First-principles data

- bixbyite indium sesquioxide (space group Ia-3, no. 206), Co-on-In substitution, charge +1, spin 1/2, on the In site with 6 O at a mean 2.18 Å, about S6 symmetry, nucleus: In with 6 O at 2.11 to 2.22 Å, 3.82 Å from the atom with the most spin, mean of 6 alike: DD-PBE0 on HSE06 geometries ¹¹⁵In nuclear quadrupole coupling constant -146 MHz, Voronoi spin population of the atom 0.001 electrons